DD-PBE0 on HSE06 geometries run on ferroelectric orthorhombic HfO₂, carbon at the oxygen position next to silicon at the hafnium position, charge -1, spin 1/2, on the O site with 4 Hf at a mean 2.18 Å, about C1 symmetry, nucleus: Hf with 6 O at 2.04 to 2.35 Å and 1 C at 2.33 Å, 2.33 Å from the atom with the most spin (remark: this charge is never the stable one; the electron may be partly the host's own; the isotropic part lacks core polarization) finished: A_iso(¹⁷⁷Hf) = 74.7 MHz, ¹⁷⁷Hf anisotropic hyperfine parameter b (A∥ = a + 2b) = 10.2 MHz
PBEsol on HSE06 geometries run on B1 MgO, boron at the magnesium position next to nitrogen at the oxygen position, charge +1, spin 1/2, about Cs symmetry, nucleus: Mg with 5 O at 2.04 to 2.13 Å and 1 N at 2.25 Å, 2.25 Å from the atom with the most spin, mean of 2 alike (remark: this charge is never the stable one) finished: ²⁵Mg NQCC = 2.70 MHz, integrated spin magnetization in the atom's Voronoi volume = 0.005 electrons
a mean-field microkinetic model on RPBE//rev-vdW-DF2 (worse than guessing on published processes) run on thermal ALD W on W(110), pulse sequence WF₆ → 1,3-cyclohexadiene, doses: 10 Pa for 2 s then 100 Pa for 10 s, with 5 s purges, chd: 1,3-cyclohexadiene (remark: this model missed its lab check; no growth of W; that may be false, as this functional puts deposition too far uphill) finished: net growth per cycle (GPC) of W at 100 °C = 0.00 atoms/nm²
HSE06 run on α-Sb₂Te₃, zinc interstitial, with the pure elements as reservoirs (remark: an unsure finite-size correction; a lower state may be missing; not checked against measurements) finished: formation energy (EF = Eg/2) = 0.33 eV, defect formation energy ΔHD,q (q = +2, EF = EV) = -0.14 eV
RPBE//r2SCAN+rVV10 run on bare GaAs(110), etch step *GaF + F2(g) → *GaF-F + F (on 1 As), where F is shared with Ga (F2 splitting its F-F bond; once the site has reacted with 1 F2), 1.35 nm² cell (remark: not checked against measurements) finished: reactant adsorption energy (negative if bound) = 0.03 eV, E(product) − E(separated reactants) = -4.70 eV
HSE06 run on HfZrO₄ (space group Pc), carbon at the oxygen position next to scandium at the hafnium position, polar orthorhombic phase, Hf and Zr in alternate (001) planes, charge +2, spin 1/2, on the O site with 1 Hf and 2 Zr at a mean 2.11 Å, about C1 symmetry finished: net spin magnetization summed over all C sites = 0.54 electrons, net spin magnetization summed over all Hf sites = 0.00 electrons, net spin magnetization summed over all O sites = 0.26 electrons, net spin magnetization summed over all Sc sites = 0.08 electrons, net spin magnetization summed over all Zr sites = 0.12 electrons
r2SCAN+rVV10//rev-vdW-DF2 run on SiH₂I₂* dissociation into SiH₂I* and I* on Si-terminated C54 TiSi₂(111) with 8.8 Si adatoms per nm², 1.36 nm² cell (remark: the same calculation in rev-vdW-DF2 missed its lab check on clean surfaces' barriers) finished: activation barrier relative to the adsorbed reactant = 0.46 eV, reverse activation barrier from the separately adsorbed products = 1.23 eV, Ea,app (from the gas-phase reactant) = -0.08 eV
ωB97M-V//ωB97X-D3(BJ) run on the gas-phase dissociation Co(CO)2(NO)(thf)⁻ (in loosely held pieces) → Co(CO)(NO)(thf)⁻ (as loosely held pieces) + CO, thf: tetrahydrofuran (remark: not checked against measurements; spin-contaminated) finished: ΔE of dissociation at 0 K = 1.28 eV
HSE06 run on wurtzite GaN (space group P6₃mc), osmium at the gallium position, charge +3, spin 1, about C3v symmetry, nucleus: N with 1 Os at 1.88 Å and 3 Ga at 2.08 Å, 1.88 Å from the atom with the most spin finished: ¹⁴N Fermi contact hyperfine constant = 1.14 MHz, ¹⁴N dipolar HFCC A_dip (A∥ = A_iso + 2A_dip) = -2.68 MHz, quadrupolar coupling constant CQ for nitrogen-14 = 1.31 MHz, EFG asymmetry parameter η = 0.00, integrated spin magnetization in the atom's Voronoi volume = 0.167 electrons, s contribution to the site's PAW-sphere spin magnetisation = 0.003 electrons
HSE06 run on O vacancy with added H near the amorphous La₂O₃/amorphous SiO₂ interface, 1.8 Å into the amorphous La2O3 from interface 1 (remark: one site in one model; the passivant doesn't stay bonded at the defect; includes a wider rearrangement of the stack; an unsure charge correction; this method missed its lab check) finished: Fermi level above the amorphous La₂O₃ VBM at which charge states +3 and +1 have equal formation energy = 3.19 eV
HSE06 run on interstitial H near the Al₂O₃/As-terminated GaAs(001) interface, 8.8 Å into the GaAs from interface 1, the upper As-terminated (001) face of GaAs against Al2O3, bonded to 1 As + 1 Ga at charge +1, bonded to 1 Ga at charge -1 (remark: one site in one model; a metastable level; this method missed its lab check; includes rebonding) finished: mass-weighted displacement ΔQ between charge states 0 and -1 = 9.5 amu^½ Å
harmonic transition-state theory on rev-vdW-DF2 run on the reaction N2H4* → 2 NH2* on Ir(111) precovered with 2.9 PF3 per nm², 1.03 nm² cell (remark: this method missed its lab check on clean surfaces' barriers; the barrier may be too low, as DFT didn't follow the whole path) finished: lg(k_fwd/s⁻¹) at 200 °C = 10.3, lg(k_fwd/s⁻¹) at 300 °C = 10.8, lg(k_fwd/s⁻¹) at 400 °C = 11.1, common logarithm of the rate constant of the back reaction in s⁻¹ per site, at 300 °C and unit coverages = 1.9
PBE0-D3(BJ)//ωB97X-D3(BJ) run on gas-phase protolysis NiCp(NO) + HCOOH → Ni(HCOO)(NO) + CpH (remark: the same calculation in ωB97M-V missed its lab check on transition metals' reaction enthalpies; spin-contaminated) finished: reaction enthalpy ΔHr (298 K) = 66.2 kJ/mol
rev-vdW-DF2 run on OH-terminated amorphous SiO₂ (4.1 OH nm⁻²), band of the Si-O stretch of OH bonded to Si (the higher in wavenumber of 2 such; one mode per cell) at the reacting site after the step O-H* + O-Hf(OH)3* → (O)2Hf(OH)2* + H2O (earlier: HfCl4 binds at O-H and loses Cl as HCl, then H2O replaces the grafted group's Cl with OH, releasing HCl (three times)), 1.5 nm² cell (remark: such values missed their lab check in r2SCAN+rVV10; one small patch, and a learned potential made the glass; the product may have lower forms) finished: vibrational frequency in the harmonic approximation = 1040 cm-1
r2SCAN run on beryllium-doped GaAlAs₂ (P-4m2) with [Be_Ga] = 1.4×10²¹ cm⁻³ (12.5% of that sublattice), ordered alloy, periodic array of neutral dopants, at the undoped r2SCAN lattice, no spin-orbit coupling (remark: not checked against measurements) finished: doping-induced shift of the lowest level of the split conduction band edge = 0.061 eV, spectral weight of the lowest level formed by splitting of the conduction band edge Ec = 50 %, shift of the second-lowest split CBM level upon doping = 0.294 eV, Bloch spectral weight of the next-to-lowest level of the split CB edge = 46 %
transition-state theory on r2SCAN+rVV10 run on hydroxylated α-Al₂O₃(0001) with 15.3 bridging OH per nm², reaction O-H* + Pt(acac)2 → O-Pt(acac)* + Hacac (first ligand exchange), 1.37 nm² cell (remark: this method missed its lab check on barriers) finished: base-10 logarithm of the forward reaction rate constant (s⁻¹) from the adsorbed complex at 100 °C = -15.0, base-10 logarithm of the forward reaction rate constant (s⁻¹) from the adsorbed complex at 200 °C = -9.0, base-10 logarithm of the forward reaction rate constant (s⁻¹) from the adsorbed complex at 300 °C = -5.2, base-10 logarithm of the forward reaction rate constant (s⁻¹) from the adsorbed complex at 400 °C = -2.4